[Hf(C2O4)(H2O)6]²⁺ complex in water, square antiprismatic, singlet, ligand bound by 2 carboxyl O; ligand, in any protonation state: oxalate by B3LYP-D4/C-PCM with no outer waters -> shortest bond length from Hf to the ligand's carboxyl O 2.118 Å, longest bond length from Hf to the ligand's carboxyl O 2.138 Å, shortest bond length from Hf to water 2.223 Å, longest bond length from Hf to water 2.282 Å
aqueous [Hf(C2O4)(OH)2(H2O)3], pentagonal bipyramidal, singlet, ligand bound by 2 carboxyl O; ligand, in any protonation state: oxalate by B3LYP-D4/C-PCM with no outer waters -> shortest bond length from Hf to the ligand's carboxyl O 2.186 Å, longest bond length from Hf to the ligand's carboxyl O 2.202 Å, shortest bond length from Hf to hydroxide 1.991 Å, longest bond length from Hf to hydroxide 2.032 Å, shortest bond length from Hf to water 2.291 Å, longest bond length from Hf to water 2.329 Å
aqueous [Hf(C2O4)(OH)3(H2O)]⁻, distorted octahedral, singlet, ligand bound by 2 carboxyl O; ligand, in any protonation state: oxalate by B3LYP-D4/C-PCM with no outer waters -> shortest bond length from Hf to the ligand's carboxyl O 2.198 Å, longest bond length from Hf to the ligand's carboxyl O 2.204 Å, shortest bond length from Hf to hydroxide 2.009 Å, longest bond length from Hf to hydroxide 2.015 Å, bond length from Hf to water 2.363 Å